Task: estimate the transition-state theory on HSE06-D3(BJ)//r²SCAN+rVV10 result for the reaction GaCl3(g) + H* → GaCl2* + HCl(g) (exchange with a surface group; the two bonds swap partners) at a surface Si atom on Si(111) surface with H termination (1.15 nm² cell) (remark: not checked against measurements).
Answer: log10(rate/s⁻¹) per free site from the gas at 1 Torr, 400 °C -2.5, log10(rate/s⁻¹) per free site from the gas at 1 Torr, 600 °C -1.3, log10(rate/s⁻¹) per free site from the gas at 1 Torr, 800 °C -0.5, log10(rate/s⁻¹) per free site from the gas at 1 Torr, 1000 °C 0.0, log10 k_ads→TS (k in s⁻¹) at 400 °C 3.3 and log10 k_ads→TS (k in s⁻¹) at 600 °C 5.5